{"compound": "monoclinic Mo12Ge11Si13H", "space_group": "#6", "system": "non-spin-polarized", "method": "r²SCAN", "ρ [g/cm3]": 7.17, "E_coh [eV atom⁻¹]": 4.98, "total DOS at the Fermi energy [per eV per atom]": 0.086}
{"compound": "hexagonal InY3As2Te2", "space_group": "#194", "method": "r²SCAN", "atomic volume [Å3/atom]": 28.7}
{"compound": "trigonal Th4Al2N3", "space_group": "#164", "method": "GGA-PBEsol", "ρ [g/cm3]": 9.77, "ΔE vs. competing phases [meV per atom]": 201, "total DOS at the Fermi energy [per eV per atom]": 0.48}
{"compound": "monoclinic Bi18GdSb5Se36", "space_group": "#6", "method": "r2SCAN+rVV10", "ρ [g/cm3]": 6.99, "ΔE vs. competing phases [meV per atom]": 26}